DFT-LDA run on Cs₂F₆PRb (Fm3̄m) (remark: without LO-TO splitting) finished: maximum zone-center phonon frequency (no LO-TO splitting) = 518 1/cm
r²SCAN+rVV10 run on ordered Sn₀.₅Ge₀.₅S (Pm) finished: formation energy = -0.42 eV/atom
LAK run on MgY2Li (P4mm) finished: electronic density of states near the Fermi level (within about 0.2 eV) = 1.169 states/eV per atom, ⟨v_F⟩ = 2.502 10⁵ m/s
GGA-PBEsol run on CsNa₂Sb (R3̄m) finished: bulk modulus = 11 GPa
PET-OMat-S+D3(BJ) (machine-learned potential) run on HgMg₂Se₅Zn₂ (R3m), +2% [112̄0] uniaxial strain finished: volume = 25.4 Å³ per atom
vdW-DF3-opt2 run on cubic ZrO2 (Fm-3m) finished: highest zone-center phonon frequency of the computed cell = 674.1 1/cm
B1WC run on Al₃P₄Tl (P3m1) finished: theoretical minimum vertical band gap = 1.955 eV
GGA-PBEsol run on CoFeSiV (F4̄3m), in the VFeCoGa lattice finished: electronic density of states near the Fermi level (within about 0.2 eV) = 0.546 states/eV per atom, ⟨v_F⟩ = 1.927 10⁵ m/s, spin polarization P close to the Fermi level = 84.05 %, max. atomic spin moment m_s = 1.089 μ_B